Relaxed structures from a DFT study of Cu on In's site at the P core of the perfect 60° dislocation in InP (F-43m)

They can include metastable forms and reference structures, such as a clean host or a free molecule. Learned potentials proposed many of the starting structures, and made any amorphous part.

The defect in the dipole's cell (CuIn287P288), relaxed in r2SCAN:
576
Lattice="19.6787 -20.5315 -0.9592 23.5939 20.5315 0.4259 0 0 16.707" pbc="T T T"
P 23.928 -3.852 -0.067
In 19.044 -2.977 -0.078
In 26.34 -2.995 -0.06
P 16.702 -3.884 0.022
P 21.708 -7.26 0.117
P 29.09 -7.195 0.134
In 24.115 -6.414 0.086
P 31.577 -3.57 0.092
P 21.514 -17.535 0.216
In 23.976 -16.669 0.212
P 24.138 -14.1 0.225
In 26.586 -13.271 0.229
P 26.643 -10.681 0.189
In 21.776 -9.821 0.197
In 29.078 -9.811 0.214
In 16.897 -6.421 0.2
In 31.518 -6.228 0.191
P 11.415 -0.594 0.226
In 16.806 -16.677 0.275
P 16.946 -14.123 0.339
In 19.343 -13.242 0.263
P 19.375 -10.686 0.257
In 14.612 -9.833 0.399
P 14.534 -7.303 0.41
In 34.208 -2.891 0.411
P 12.228 -10.681 0.548
In 11.982 -3.062 0.459
In 9.777 -6.481 0.649
P 42.142 -0.463 0.592
In 37.471 0.446 0.622
P 35 -0.412 0.699
P 7.407 -7.339 0.773
P 37.998 2.968 0.774
In 33.449 4.07 0.947
In 35.85 7.332 0.897
P 9.691 -3.996 0.958
In 5.533 -2.986 1.026
P 33.44 6.576 1.007
In 1.322 0.464 1.119
P 31.093 3.184 1.074
In 31.019 10.685 1.107
P 6.05 -0.468 1.16
In 8.593 0.281 1.231
P 9.216 2.828 1.216
In 28.661 7.35 1.179
P 28.622 9.872 1.211
In 11.786 3.582 1.279
P 11.773 6.238 1.254
P 26.312 6.419 1.306
In 14.184 7.202 1.318
P 14.209 9.821 1.256
P 21.491 9.814 1.345
In 16.645 10.671 1.325
In 23.891 10.693 1.313
P 16.731 13.257 1.329
In 26.364 14.151 1.31
P 14.926 -0.556 1.439
P 16.858 2.954 1.438
In 26.447 3.874 1.358
P 19.117 6.389 1.381
In 21.52 7.251 1.37
P 23.967 13.251 1.354
In 19.179 14.096 1.371
P 19.418 16.66 1.44
P 26.666 16.691 1.444
In 21.883 17.546 1.448
P 24.106 2.955 1.468
In 19.264 3.823 1.469
In 17.264 0.403 1.622
P 22.159 -0.468 1.717
P 29.321 -0.423 1.713
In 24.522 0.422 1.708
P 20.27 -3.853 2.033
In 22.655 -2.995 1.996
In 31.423 0.856 2.02
P 27.677 -3.808 2.066
In 15.477 -3.006 2.08
In 30.119 -2.898 2.117
P 25.373 -7.251 2.186
In 20.483 -6.404 2.199
In 27.796 -6.387 2.205
In 20.355 -16.661 2.31
P 20.522 -14.103 2.347
In 22.941 -13.239 2.313
P 22.99 -10.672 2.287
P 30.278 -10.731 2.315
In 25.413 -9.827 2.269
P 18.104 -7.278 2.286
P 32.733 -7.164 2.303
P 17.934 -17.568 2.354
In 15.802 -13.23 2.437
In 18.186 -9.824 2.35
P 15.802 -10.692 2.47
In 13.332 -6.469 2.512
In 35.206 -6.389 2.454
P 13.184 -3.945 2.502
P 35.4 -3.808 2.507
In 11.023 -9.846 2.643
In 37.921 -2.988 2.572
P 10.964 -7.332 2.713
P 38.564 -0.478 2.703
In 41.018 0.434 2.686
In 34.047 0.685 2.829
In 6.285 -6.442 2.878
Cu 8.818 -3.179 2.897
In 36.947 3.936 2.876
P 34.557 3.167 3.012
P 37.006 6.464 2.966
P 6.697 -3.956 3.067
In 32.259 7.379 3.111
P 2.452 -0.431 3.2
In 4.927 0.444 3.241
In 29.917 4.047 3.175
P 32.213 9.89 3.184
P 9.549 -0.972 3.288
P 5.479 2.979 3.256
In 7.993 3.773 3.278
P 8.107 6.363 3.28
P 29.869 6.555 3.255
In 10.57 7.176 3.327
In 13.004 10.741 3.329
In 27.452 10.719 3.314
In 13.561 0.247 3.401
P 13.143 2.831 3.385
P 15.452 6.366 3.422
In 25.114 7.277 3.399
P 17.864 9.81 3.419
P 25.072 9.827 3.394
In 20.285 10.667 3.433
P 27.487 13.254 3.385
In 22.791 14.113 3.448
P 27.646 3.007 3.452
In 15.554 3.778 3.496
In 22.894 3.837 3.544
P 22.735 6.392 3.461
In 17.873 7.232 3.46
P 20.371 13.234 3.456
P 23.042 16.669 3.525
In 25.472 17.58 3.503
P 20.514 2.962 3.577
P 18.536 -0.46 3.756
P 25.758 -0.476 3.831
In 20.91 0.418 3.771
In 28.075 0.495 3.763
P 23.927 -3.853 4.11
In 19.029 -2.979 4.097
In 26.339 -2.995 4.118
P 16.681 -3.884 4.194
P 21.708 -7.261 4.294
P 29.091 -7.195 4.311
In 24.115 -6.415 4.263
P 31.578 -3.57 4.269
P 21.515 -17.536 4.393
In 23.976 -16.667 4.383
P 24.138 -14.098 4.401
In 26.587 -13.271 4.403
In 19.344 -13.243 4.441
P 19.376 -10.686 4.435
P 26.644 -10.681 4.365
In 21.777 -9.822 4.374
In 29.078 -9.81 4.39
In 16.897 -6.42 4.371
In 31.519 -6.228 4.368
P 11.411 -0.605 4.392
In 16.807 -16.678 4.452
P 16.947 -14.124 4.515
In 14.616 -9.847 4.569
P 14.541 -7.319 4.572
In 11.987 -3.068 4.58
In 34.209 -2.891 4.588
P 12.226 -10.682 4.702
In 9.741 -6.465 4.785
P 42.142 -0.464 4.767
In 37.471 0.445 4.798
P 9.6 -3.933 4.852
P 35 -0.411 4.875
P 7.389 -7.344 4.959
P 37.998 2.967 4.95
In 5.459 -2.985 5.066
In 33.449 4.069 5.123
In 35.848 7.33 5.066
P 33.439 6.574 5.183
P 6.066 -0.48 5.316
In 8.614 0.314 5.277
In 1.323 0.462 5.29
P 31.093 3.181 5.25
In 31.015 10.678 5.292
P 9.219 2.852 5.357
In 11.789 3.592 5.446
P 11.774 6.244 5.428
In 28.659 7.348 5.357
P 14.209 9.823 5.432
P 28.617 9.87 5.393
In 26.445 3.873 5.535
P 26.31 6.417 5.483
In 14.186 7.204 5.494
In 21.518 7.248 5.547
P 21.487 9.811 5.52
In 16.646 10.672 5.501
In 23.886 10.689 5.488
P 23.957 13.246 5.529
P 16.731 13.257 5.505
In 19.179 14.096 5.547
In 26.353 14.147 5.481
P 14.909 -0.552 5.63
P 16.854 2.949 5.617
P 24.105 2.953 5.644
In 19.26 3.819 5.646
P 19.114 6.386 5.557
P 19.418 16.659 5.615
P 26.612 16.69 5.564
In 21.882 17.546 5.62
In 17.254 0.396 5.803
P 22.157 -0.469 5.894
P 29.32 -0.424 5.889
In 24.521 0.42 5.884
P 20.265 -3.855 6.204
P 27.677 -3.808 6.243
In 15.434 -3.012 6.244
In 22.651 -2.997 6.17
In 31.423 0.853 6.196
In 30.12 -2.899 6.294
In 25.413 -9.827 6.446
P 25.373 -7.251 6.363
In 20.481 -6.406 6.375
In 27.796 -6.387 6.382
P 17.934 -17.568 6.532
In 20.356 -16.663 6.487
P 20.522 -14.104 6.525
In 22.941 -13.239 6.49
P 22.99 -10.672 6.464
P 30.278 -10.73 6.491
In 18.185 -9.824 6.526
P 18.1 -7.277 6.461
P 32.733 -7.163 6.48
In 15.803 -13.232 6.614
P 15.801 -10.694 6.647
In 35.207 -6.388 6.631
P 13.14 -3.986 6.648
In 13.346 -6.498 6.673
P 35.401 -3.808 6.684
In 37.923 -2.988 6.749
In 11.018 -9.853 6.789
P 10.962 -7.33 6.835
P 38.565 -0.478 6.88
In 41.019 0.433 6.862
In 34.048 0.685 7.006
In 6.275 -6.443 7.065
In 8.737 -3.135 7.111
In 36.947 3.936 7.051
P 37.005 6.465 7.137
P 6.352 -3.911 7.216
P 34.558 3.167 7.189
In 32.258 7.373 7.289
P 2.461 -0.432 7.37
In 4.938 0.441 7.391
P 5.483 2.977 7.426
In 7.996 3.769 7.439
In 29.916 4.044 7.351
P 29.868 6.552 7.432
P 32.212 9.884 7.364
P 9.524 -0.709 7.472
P 8.108 6.362 7.451
In 10.569 7.178 7.502
In 13.005 10.742 7.505
In 27.442 10.721 7.492
In 13.547 0.261 7.597
P 13.135 2.842 7.561
P 27.645 3.006 7.629
P 15.452 6.368 7.599
P 22.733 6.39 7.638
In 17.874 7.232 7.636
In 25.111 7.275 7.575
P 17.863 9.81 7.595
P 25.065 9.824 7.571
In 20.284 10.666 7.609
P 20.369 13.233 7.632
P 27.474 13.256 7.563
In 22.787 14.113 7.623
In 15.551 3.78 7.672
In 22.892 3.835 7.721
P 23.043 16.668 7.695
In 25.477 17.583 7.661
P 20.513 2.961 7.753
P 18.535 -0.461 7.933
In 20.909 0.417 7.947
In 28.074 0.494 7.94
P 25.757 -0.477 8.007
P 23.924 -3.855 8.284
In 19.018 -2.982 8.262
In 26.337 -2.997 8.293
In 24.113 -6.417 8.44
P 16.665 -3.881 8.354
P 31.58 -3.57 8.446
P 26.644 -10.681 8.541
P 21.705 -7.262 8.471
P 29.092 -7.194 8.488
In 16.89 -6.417 8.543
In 31.52 -6.227 8.545
P 21.519 -17.54 8.568
In 16.807 -16.678 8.63
In 23.98 -16.67 8.557
P 24.14 -14.101 8.576
In 26.588 -13.271 8.576
In 19.344 -13.243 8.619
P 19.373 -10.686 8.612
In 21.775 -9.823 8.551
In 29.079 -9.81 8.566
P 11.422 -0.635 8.598
P 16.946 -14.123 8.695
In 14.614 -9.849 8.746
P 14.534 -7.32 8.752
In 12.054 -3.087 8.79
In 34.213 -2.891 8.766
P 12.221 -10.677 8.862
P 42.147 -0.465 8.942
In 9.813 -6.608 8.988
In 37.472 0.447 8.976
P 7.405 -7.336 9.13
P 9.794 -4.121 9.142
P 35.001 -0.41 9.053
P 37.997 2.971 9.128
In 35.847 7.333 9.234
In 5.344 -2.93 9.316
In 33.45 4.067 9.3
P 31.093 3.181 9.427
P 33.44 6.572 9.361
P 6.043 -0.448 9.505
In 8.569 0.402 9.525
In 1.329 0.458 9.462
In 28.658 7.347 9.533
In 31.011 10.682 9.468
P 9.214 2.909 9.552
In 11.795 3.609 9.629
P 11.775 6.256 9.606
P 14.21 9.827 9.609
P 28.615 9.87 9.568
In 26.445 3.872 9.712
P 19.114 6.387 9.734
P 26.31 6.417 9.66
In 14.189 7.209 9.671
In 21.518 7.248 9.724
P 21.485 9.81 9.698
In 16.647 10.673 9.678
In 23.882 10.689 9.665
P 23.949 13.245 9.707
P 16.731 13.259 9.682
In 19.179 14.096 9.724
In 26.342 14.147 9.663
P 14.917 -0.554 9.808
P 16.855 2.954 9.793
P 24.105 2.953 9.821
In 19.262 3.821 9.823
P 19.421 16.659 9.791
P 26.539 16.696 9.766
In 21.887 17.545 9.794
In 17.257 0.403 9.979
P 22.157 -0.469 10.07
P 29.32 -0.424 10.066
In 24.521 0.419 10.061
In 22.645 -2.998 10.342
P 20.257 -3.854 10.374
P 27.677 -3.81 10.418
In 15.493 -3.002 10.446
In 31.423 0.852 10.37
P 25.373 -7.255 10.54
In 20.475 -6.404 10.55
In 30.119 -2.9 10.47
P 22.99 -10.676 10.641
In 25.414 -9.832 10.624
P 18.093 -7.273 10.636
In 27.795 -6.388 10.559
P 17.936 -17.57 10.709
In 20.359 -16.667 10.664
P 20.523 -14.107 10.701
In 22.944 -13.243 10.668
P 30.28 -10.725 10.669
In 18.18 -9.82 10.702
P 32.735 -7.161 10.657
In 15.8 -13.228 10.793
P 15.795 -10.689 10.828
In 35.209 -6.386 10.809
In 13.356 -6.479 10.86
P 13.216 -3.96 10.856
P 35.408 -3.807 10.862
In 37.933 -2.988 10.929
In 11.044 -9.903 10.989
In 41.024 0.431 11.038
P 11.009 -7.397 11.054
P 38.568 -0.476 11.056
In 6.284 -6.443 11.236
In 34.048 0.685 11.183
In 36.944 3.944 11.227
In 8.768 -3.162 11.264
P 36.999 6.475 11.314
P 6.374 -3.91 11.376
P 34.558 3.167 11.366
In 29.916 4.043 11.528
In 32.256 7.374 11.464
P 32.216 9.884 11.536
P 9.522 -0.726 11.638
P 2.45 -0.43 11.554
In 4.919 0.46 11.588
P 5.481 2.99 11.61
In 7.99 3.799 11.637
P 8.106 6.382 11.636
P 29.867 6.551 11.608
P 13.137 2.843 11.738
In 10.571 7.185 11.683
P 25.066 9.826 11.747
In 13.007 10.745 11.683
In 27.443 10.723 11.669
P 27.481 13.259 11.735
In 13.55 0.261 11.769
P 27.645 3.005 11.805
P 15.452 6.37 11.776
P 22.734 6.392 11.815
In 17.874 7.233 11.813
In 25.113 7.277 11.752
P 17.863 9.811 11.773
In 20.283 10.666 11.787
P 20.365 13.233 11.811
In 22.783 14.111 11.804
P 20.515 2.964 11.93
In 15.553 3.782 11.85
In 22.894 3.837 11.897
P 23.02 16.667 11.887
In 25.44 17.588 11.872
P 18.54 -0.459 12.108
In 20.912 0.42 12.124
In 28.075 0.494 12.116
P 25.758 -0.477 12.184
P 23.923 -3.854 12.457
In 19.04 -2.978 12.452
In 26.336 -2.997 12.468
P 21.703 -7.26 12.644
In 24.111 -6.416 12.614
P 16.697 -3.879 12.557
P 31.579 -3.57 12.622
P 21.518 -17.54 12.749
In 23.979 -16.67 12.746
P 26.644 -10.683 12.723
In 21.774 -9.822 12.726
In 29.078 -9.81 12.746
P 29.091 -7.195 12.665
In 16.897 -6.416 12.73
In 31.519 -6.228 12.722
In 16.806 -16.676 12.804
P 24.139 -14.101 12.759
In 26.588 -13.274 12.768
In 19.342 -13.242 12.792
P 19.372 -10.685 12.786
P 11.419 -0.628 12.766
P 16.944 -14.121 12.87
In 14.613 -9.836 12.931
P 14.537 -7.307 12.944
In 34.211 -2.891 12.941
In 12.067 -3.081 12.971
P 12.229 -10.686 13.076
P 42.144 -0.464 13.125
In 9.826 -6.618 13.169
P 35.002 -0.411 13.229
In 37.473 0.45 13.15
P 7.412 -7.336 13.301
P 9.814 -4.132 13.308
P 37.996 2.974 13.302
In 35.851 7.327 13.427
In 5.38 -2.937 13.494
In 33.449 4.069 13.477
P 33.441 6.574 13.536
In 1.325 0.458 13.65
P 31.093 3.182 13.604
In 31.014 10.682 13.64
P 6.042 -0.449 13.681
In 8.57 0.387 13.701
P 9.214 2.898 13.728
In 28.66 7.349 13.71
P 28.618 9.872 13.743
In 11.795 3.606 13.806
P 11.775 6.254 13.783
P 26.311 6.418 13.837
In 14.189 7.209 13.848
P 14.211 9.827 13.786
In 23.885 10.69 13.842
In 26.35 14.148 13.837
In 26.447 3.874 13.888
P 19.116 6.389 13.911
In 21.519 7.249 13.9
P 21.487 9.812 13.875
In 16.647 10.674 13.856
P 23.955 13.247 13.883
P 16.733 13.26 13.861
In 19.181 14.097 13.905
P 26.567 16.695 13.946
P 14.923 -0.554 13.977
P 16.857 2.955 13.97
P 24.106 2.955 13.998
In 19.263 3.823 14
P 19.426 16.66 13.978
In 21.894 17.544 13.995
P 22.16 -0.468 14.246
P 29.32 -0.423 14.243
In 17.262 0.404 14.153
In 24.523 0.422 14.238
In 22.657 -2.996 14.523
P 20.274 -3.854 14.56
P 27.676 -3.808 14.594
In 15.483 -3.002 14.63
In 30.119 -2.899 14.646
In 31.423 0.855 14.551
P 25.371 -7.25 14.716
In 20.481 -6.405 14.729
In 27.795 -6.387 14.735
In 20.355 -16.662 14.84
In 22.94 -13.239 14.845
P 22.988 -10.672 14.816
P 30.278 -10.732 14.847
In 25.412 -9.826 14.801
P 18.101 -7.276 14.818
P 32.733 -7.164 14.834
P 17.933 -17.567 14.884
P 20.521 -14.103 14.876
In 18.184 -9.823 14.88
In 15.801 -13.227 14.97
P 15.798 -10.688 15.007
In 13.342 -6.455 15.044
In 35.206 -6.388 14.985
P 35.4 -3.808 15.038
P 13.196 -3.934 15.065
In 37.921 -2.987 15.104
In 11.036 -9.866 15.186
P 38.564 -0.476 15.232
In 41.019 0.435 15.217
P 10.989 -7.354 15.271
In 6.289 -6.451 15.41
In 34.048 0.685 15.359
In 36.946 3.937 15.407
In 8.834 -3.202 15.451
P 34.557 3.167 15.543
P 37.004 6.466 15.5
P 6.42 -3.922 15.552
In 32.26 7.377 15.64
P 2.455 -0.43 15.737
In 29.917 4.046 15.704
P 32.218 9.887 15.711
P 9.521 -0.731 15.81
In 4.926 0.439 15.776
P 5.481 2.973 15.793
In 7.996 3.757 15.832
P 8.109 6.353 15.821
P 29.87 6.554 15.784
In 27.446 10.722 15.845
In 13.556 0.261 15.934
P 13.14 2.844 15.915
In 10.569 7.175 15.863
In 25.114 7.277 15.929
P 17.866 9.813 15.95
P 25.069 9.826 15.923
In 13.004 10.741 15.86
P 27.484 13.257 15.91
P 27.646 3.007 15.982
In 15.554 3.784 16.027
P 15.453 6.371 15.953
P 22.735 6.393 15.992
In 17.876 7.235 15.99
In 20.287 10.669 15.965
P 20.375 13.236 15.989
In 22.795 14.115 15.983
P 20.516 2.964 16.106
In 22.895 3.838 16.074
P 23.065 16.67 16.076
In 25.508 17.578 16.076
P 18.542 -0.46 16.283
In 20.914 0.42 16.299
In 28.075 0.495 16.293
P 25.758 -0.476 16.361
